Calculated properties

Compound & Symmetry & Case & Theory & Result \\
\hline
ordered Mg$_{0.2}$Zn$_{0.8}$O & I-4, tetragonal & - & rigid-ion Morse (force field) & elastic constant C44 66.46 GPa \\
MoC & - & film with its surfaces parallel to the (10-10) planes, about 8 Å thick, with As for the outermost C & DFT-PBE & work function 4.87 eV \\